Computed values

Formula	Space group	System	Functional	Remark	Result
gas-phase reaction In(OtBu)3 + HF → InF(OtBu)2 + tBuOH	-	-	r2SCAN-D4//PBE0-D3(BJ)	not checked against measurements	ΔrH(298 K) -26.5 kJ/mol
α-cristobalite SiO2(101) slab bearing 4.9 single silanols (≡Si-OH) per square nanometer of surface	-	band of the skeletal bend at CH bonded to two C and Ru (mixed with the antisymmetric Ru-C stretch of CH bonded to two C and Ru; the lower in wavenumber of 2 such; 2 modes per cell) at the reacting site after the step O-H* + RuCp2 → O-Ru(C5H5)* + CpH, 1.6 nm² cell	r2SCAN+rVV10	the product may have lower forms	participation of the named motion in the band 59 %
cubic PtAl	P2_13	free-standing [100] nanowire (d = 0.95 nm), 24 atoms per repeat, as Al12Pt12	PBEsol on rescaled r2SCAN geometries	this method missed its lab check on elements' work functions	WF 4.73 eV
clean (0001) surface of ruthenium in comparison with amorphous SiO2 bearing 4.1 OH per square nanometer	-	initial uptake of bis(diethylamino)silane with no inhibitor, precursor at 10 Pa	transition-state theory on r2SCAN+rVV10 (no better than guessing on published processes)	this method missed its lab check on sticking probabilities; first steps on ideal surfaces, not a film's selectivity; one patch of a glass that a learned potential made; the reference surface relaxed to a lower form; the slab has a lower form; this approach missed its lab check on selectivity; uptake on Ru(0001) may be too high	log10 uptake rate on Ru(0001) minus log10 uptake rate on SiO2 at 150 °C 0.3; log10 uptake rate on Ru(0001) minus log10 uptake rate on SiO2 at 250 °C 1.5; log10 uptake rate on Ru(0001) minus log10 uptake rate on SiO2 at 350 °C 2.6
ZrCp(NMe2)3 adsorbed on Si(100)-(2×1), with one Cl on each dimer atom	-	coverage 0.85 per nm², intact	rev-vdW-DF2//r2SCAN+rVV10	not checked against measurements; the gap nearly closes, so it's sensitive to the cell and method	E_ads (negative for stable adsorption) -0.57 eV
disordered RuO2 on Ru(0001) with an OH density of 3.8 nm⁻² (ruthenium native-oxide model)	-	HfCl4 adsorbed on a full inhibitor layer of aniline (bound by aniline + OH* → C6H6N* + H2O; 3.8 per nm²), less one molecule per cell,, 1.57 nm² cell	rev-vdW-DF2//r2SCAN+rVV10	not checked against measurements; its electronic state is in doubt; one patch of a glass that a learned potential made	molecular adsorption energy (negative if bound) -1.19 eV
amorphous InGaZnO4 (cooled at 3 K/ps)	-	Zn atom (bonded to 4 O at 1.95 to 2.02 Å), defect-free, quenched sample 7	r2SCAN with semicore states	such values missed their lab check; a learned potential made the glass	⁶⁷Zn quadrupolar coupling constant C_Q 9.8 MHz
AB-type thermal ALD process for Mo on Mo(110) (A = Mo((CH3)3CN)2(N(CH3)2)2, B = Si2H6)	-	doses: 10 Pa for 2 s then 100 Pa for 10 s, with 5 s purges	a mean-field microkinetic model on rev-vdW-DF2 (worse than guessing on published processes)	this model missed its lab check; the model has no sink for the precursor's carbon, so any that stays limits growth; saturation is unsure, as dense layers rebuild the surface; no growth of Mo, with solid C favoured; that may be false, as this functional puts deposition too far uphill; not yet steady	net growth per cycle of molybdenum at a deposition temperature of 100 °C 0.00 atoms/nm²
anatase titania	-	vacant O site next to an Al dopant on a Ti site, charge +1, atom: O with 1 Al at 1.85 Å and 2 Ti at 1.92 Å, 1.9 Å from the defect	PBEsol ΔSCF on r2SCAN geometries	such values missed their lab check; HSE06 may give another structure	O 1s XPS chemical shift relative to the defect-free host 0.10 eV
gas-phase reaction BMe2(NHMe) → BHMe2 + HN=CH2	-	-	ωB97M(2)//PBE0-D3(BJ)	not checked against measurements	enthalpy of activation at 298 K (one step) 256.7 kJ/mol
gas-phase dissociative ionization e⁻ + GaMe2(CH2tBu) → GaMe(CH2tBu) + CH3⁺ + 2 e⁻	-	-	B2GP-PLYP-D3(BJ)//ωB97X-D3(BJ)	not checked against measurements	thermochemical threshold at 0 K 12.92 eV
loss of H⁺ and 2 H2O from [Ni(C4H4O6)(H2O)5] to form [Ni(C4H3O6)(H2O)3]⁻ in water	-	ligand, in any protonation state: L-tartrate	r2SCAN-D4/SMD//B3LYP-D4 with 12 explicit outer waters	the same calculation in ωB97M-V/SMD missed its lab check; the method's mean absolute error on like measurements is 2.6 log units	ionisation constant pKa at 25 °C 3.3